[DFT (PBEsol)] TaSi2 (tantalum disilicide) (P6222), C40 structure: unit-cell edge length a = 4.762 Å, cell length c = 6.559 Å; vs experiment: a = 4.77, c = 6.55 Å (C40)
[RPBE on rescaled r²SCAN geometries] additional Cl atom in a-TiN, in one cell, at the most stable site, with nearby atoms Ti 2.34, Ti 2.59, Ti 2.66, Ti 2.74, Ti 2.75 Å away, without zero-point energy (remark: not checked against measurements; the glass itself settled at a site, which makes this unsure; a site's energy may be too low, if the glass itself settled; a most stable site has a host atom moved to another place, and a lower one may have been missed; a learned potential made the glass): solution energy Es per dissolved atom at the energetically preferred site, from Cl2 gas = -1.54 eV
[ωB97M-V/SMD//B3LYP-D4] cleavage of the Sc–O bond of Sc(OH)2(H2O)–OSi(OH)3, a molecular model of scandium silicate, by H2O2 in aqueous solution with retention of the O–O linkage, 3 further explicit waters, etchant at 1 mol/L, an alternative to the lowest path found, a path on which the metal first binds the new group (remark: this method missed its lab check; rough, as a constrained structure stands in for a saddle; the metal has fewer neighbors than in many solids, so may react far more easily than its film; the metal may hold too few waters; ωB97M-V's barriers on metals are below measured ones; forms with a further bridge, which can be much lower, were left out): Gibbs free energy barrier at 25 °C (largest rise from the reactants or any preceding minimum) = 59.8 kJ/mol
[r2SCAN meta-GGA] 4H-silicon carbide, Sc–Sc complex (Sc_Si–Sc_Si), on the quasi-cubic site of Si and the quasi-cubic site of Si, net spin 1 μB at charge -1 and 0 μB at charge -2 (remark: the pair isn't bound at some charges; such values missed their lab check): Franck–Condon shift dFC in charge state -1, from the geometry of charge state -2 = 0.15 eV, dimensionless Huang–Rhys coupling constant S for the defect relaxing in charge state -1 from its charge -2 geometry = 2.0, energy of the effective phonon mode at charge -1, 1D configuration coordinate for the -1/-2 transition = 43 meV, Franck–Condon shift dFC in charge state -2, from the geometry of charge state -1 = 0.29 eV, dimensionless Huang–Rhys coupling constant S for the defect relaxing in charge state -2 from its charge -1 geometry = 4.4, energy of the effective phonon mode at charge -2, 1D configuration coordinate for the -1/-2 transition = 55 meV
[RPBE on r²SCAN geometries] interstitial Hf in amorphous TaN, relaxed from the largest voids, mean over sites (remark: the same calculation in r2SCAN missed its lab check; a learned potential made the glass; an estimate, as the glass settled further at some sites; single hops understate the barrier to diffusion): solution energy at the saddle point of the lowest-barrier hop, relative to bulk Hf = 1.56 eV
[DFT (PBEsol)] a single Au adatom on Cu(110) under 1.5% of biaxial tension (remark: not checked against measurements): Ea for hopping along the fast-diffusion direction = 0.403 eV, hopping barrier in the direction with the second-lowest diffusion barrier = 1.214 eV, surface exchange barrier = 0.407 eV
[optB86b-vdW on r²SCAN geometries] HfN (Fm-3m), Sc migration by the vacancy mechanism, on Hf's site, paired with a vacancy of Hf (remark: not checked against measurements; activation energies built on it missed their lab check): barrier to long-range 3D migration = 4.71 eV, highest saddle-point energy for solute jumps, relative to the most stable solute–vacancy pair = 3.99 eV
[r2SCAN meta-GGA] an extra Hf atom in amorphous Ni50Zr50, relaxed from the largest voids, mean over sites (remark: not checked against measurements; a learned potential made the glass): E_sol vs. bulk Hf = 0.27 eV
[r²SCAN+rVV10] a 5-atom Fe cluster on bare CoSi2(111), ending in a Si-Co-Si trilayer (remark: this method missed its lab check; reactions weren't searched for, so a lower one may exist): relative energy of the surface-bond-cleaving geometry versus the lowest-lying intact geometry = 0.08 eV
[r²SCAN ΔSCF on r²SCAN+rVV10 geometries] bare (-111) surface of monoclinic HfO2, surface Hf atom (bonded to 6 O, and to N of the adsorbate; 0.9 Å below the adsorbate-free surface's top heavy atom; one of 3 alike) beside the adsorbed product of the step Ta(NMe2)5 → Ta(NMe2)4* + NMe2*, coverage 0.76 per nm² (remark: its lab check passed, but had no case like this; its calibration, in a metal, may not carry over; the product may have lower forms; less sure for a transition metal in a compound): Hf 4f7/2 core ionization energy (relative to the vacuum level of the surface with no adsorbate, calibrated using one experimental peak) = 21.54 eV
[r²SCAN with a full core hole] amorphous gallium-zinc oxide (1:2 Ga:Zn), O atom (neighbours Zn at 1.95 Å (which has 3 O), Zn at 1.99 Å (4 O), Ga at 2.06 Å (5 O), Zn at 2.11 Å (5 O); 2.63 Å from the defect) at an O vacancy (charge +2; the missing O was bonded to 4 Zn; nearest metals Zn at 2.2 Å, Zn at 2.6 Å, Zn at 2.8 Å, Ga at 3.1 Å and Zn at 3.3 Å) (remark: such values missed their lab check; a learned potential made the glass; includes a lasting rearrangement of the glass): O K-edge XAS onset shift vs. the same atom in the defect-free structure = -0.28 eV, defect-induced shift of the same atom's O K-edge absorption centroid = -0.23 eV
[BEEF-vdW on rescaled rev-vdW-DF2 geometries] single Sb dopant replacing a host atom 4.4 Å under the Ru(10-11) surface (remark: the same calculation in rev-vdW-DF2 missed its lab check on pure metals): energy change on replacing one ruthenium atom with antimony drawn from gaseous SbH3 less 3/2 H2, the removed atom going to solid ruthenium = -0.56 eV
[LAK on r²SCAN geometries] amorphous In-Ga oxide (In:Ga = 1:5), O atom (bonded to 1 In and 2 Ga; 3.83 Å from the defect) at an O vacancy holding two H (charge 0; as two H on metals; the missing O was bonded to 3 Ga; nearest metals Ga at 2.0 Å, Ga at 2.1 Å, Ga at 2.5 Å, Ga at 3.4 Å and In at 3.5 Å) (remark: such values missed their lab check; a learned potential made the glass): ¹⁷O C_Q = 4.48 MHz
[rev-vdW-DF2//r²SCAN+rVV10] amorphous Al2O3 with an areal fluorine density of 7.2 atoms/nm², etch step *AlF2 + HF(g) → *AlF2-F + H (on 1 O) (HF splitting its H-F bond), at a site with one Al that starts bonded to F at 1.65, F at 1.72, O at 1.79 and O at 1.82 Å, 1.11 nm² cell (remark: not checked against measurements; one patch of a glass that a learned potential made; one site of one small amorphous model; other bonds change too; the surface is metastable, as it has a lower form): reaction energy of the same dissociation, from separated reactants to the lowest product found (bonding may differ from the equation) = -1.85 eV
[r2SCAN meta-GGA] C (carbon) (Fd-3m), interstitial Mo diffusion, path: the lowest for long-range travel, charge 0: migration barrier Em = 4.05 eV
[r²SCAN+rVV10 on rev-vdW-DF2 geometries] pristine (111) facet of Ir, ordered monolayer of the thiol C2H6S (R-SH → RS* + ½ H2, R = ethyl), 5.24 molecules per nm², 1 per cell (remark: this kind of calculation missed its lab check; such changes were mostly too negative): work function shift ΔΦ on coating = -2.26 eV
[LAK on r²SCAN geometries] amorphous InGaZnO_x (In/Ga/Zn molar ratio 2/1/3), Zn atom (bonded to 4 O; 3.34 Å from the defect) at interstitial H (charge -1; as H on metal; nearest metals Zn at 1.7 Å, In at 1.8 Å, Zn at 2.7 Å, Zn at 2.8 Å and Zn at 3.0 Å) (remark: such values missed their lab check; a learned potential made the glass; usually not the lowest form at this charge; includes a lasting rearrangement of the glass): QCC C_Q for Zn-67 = -19.4 MHz
[LC-ωPBE] an O vacancy near the interface of SiO2 on the polar faces of GaN, 3.0 Å into the amorphous SiO2 from interface 1, the Ga face, (0001), of GaN against SiO2, total charge 0, reaction: among the atoms of Si-Si + a free H atom, a step that breaks Ga-O and forms Si-H (remark: one path at one site in one model; the start was held apart, and is no minimum; not checked against measurements): IS energy w.r.t. neutral site + H atom at infinite separation = -0.94 eV
[r²SCAN+rVV10] adsorbate-free Si(100) with tilted dimers in a p(2×2) arrangement, band of the Si-Si stretch of Si bonded to three C and Si (mixed with the motion of the slab's own bonds; one mode per cell) at the reacting site after the step SiMe3(NMe2) → SiMe3* + NMe2*, 1.2 nm² cell (remark: the product may have lower forms): bond length averaged over the stretching bonds = 2.357 Å, Cartesian harmonic force constant k coupling the two atoms along their bond = 8.1 eV/Å², assigned motion's contribution to the vibrational band = 46 %
[r2SCAN meta-GGA] 2H-aluminum nitride, S–Sc complex (S_N–Sc_Al), charge +1, atom: Al with 3 N at 1.85 to 1.86 Å and 1 S at 2.20 Å, 2.2 Å from the defect: net Bader charge on Al in the ground state = 2.38 e, defect-induced change in the Bader charge on aluminum = -0.02 e
[PW6B95-D3(BJ)//ωB97X-D3(BJ)] abstraction SiH(CH3)3(g) + F(g) → Si(CH3)3(g) + HF(g): enthalpy of reaction at 298 K = -169.6 kJ/mol
[ωB97M-V//ωB97X-D3(BJ)] the gas-phase protolysis SiF2(OH)2 + H2O → SiF(OH)3 + HF (remark: this method missed its lab check on activation energies): H(TS) − H(separated reactants) at 298 K on the singlet (S = 0) surface = 82.3 kJ/mol
[LAK with a full core hole on r²SCAN geometries] amorphous InGaZnO4 (cooled at 270 K/ps), O atom (of a hydroxyl; neighbours Ga at 2.06 Å (which has 5 O), Zn at 2.14 Å (5 O), In at 2.17 Å (6 O); H at 0.964 Å; 0.96 Å from the defect) at interstitial H (charge +1; as a hydroxyl; nearest metals Ga at 2.3 Å, In at 2.5 Å, Ga at 2.5 Å, Zn at 2.6 Å and Ga at 2.7 Å) (remark: such values missed their lab check; a learned potential made the glass): O K-edge XAS onset shift vs. the same atom in the defect-free structure = 1.90 eV, defect-induced shift of the same atom's O K-edge absorption centroid = 1.20 eV
[r2SCAN meta-GGA] amorphous In-Ga-Zn oxide (In:Ga:Zn = 10:1:1), O atom (bonded to 4 In; 3.16 Å from the defect) at two interstitial H from a split H2 (charge 0; as one H on metal and a hydroxyl; the metals nearest to either H are In at 1.9 Å, In at 2.0 Å, In at 2.5 Å, In at 2.6 Å and In at 2.7 Å) (remark: not checked against measurements; a learned potential made the glass; with the core hole its sign may differ): initial-state O 1s core-level binding energy shift relative to the O average in the defect-free film = 0.48 eV, initial-state O 1s core-level binding energy shift relative to the same atom in the defect-free structure = -0.16 eV